Calculated properties

4H-silicon carbide in P63mc, cadmium-for-silicon substitution (CdSi), 4H polytype, charge +1, spin 3/2, on the hexagonal site of Si, about C3v symmetry, nucleus: C with 4 Si at 1.88 to 1.89 Å, 2.88 Å from the atom with the most spin, mean of 3 alike, the higher in isotropic coupling's size of 2 such / HSE06 / ¹³C hyperfine A-tensor eigenvalue closest to zero 2.06 MHz / ¹³C hyperfine tensor eigenvalue with the second-largest absolute value 2.18 MHz / largest-magnitude principal component of the carbon-13 HFC tensor 7.25 MHz / core-polarization correction to the ¹³C Fermi-contact hyperfine coupling -1.78 MHz
cubic diamond (carbon), substitutional yttrium (YC), charge 0, spin 1/2, about Cs symmetry, nucleus: C with 4 C at 1.51 to 1.56 Å, 2.2 Å from the atom with the most spin, mean of 2 alike / HSE06 / ¹³C hyperfine A-tensor eigenvalue closest to zero 23.3 MHz / ¹³C hyperfine tensor eigenvalue with the second-largest absolute value 23.6 MHz / largest-magnitude principal component of the carbon-13 HFC tensor 31.4 MHz / core-polarization correction to the ¹³C Fermi-contact hyperfine coupling -1.99 MHz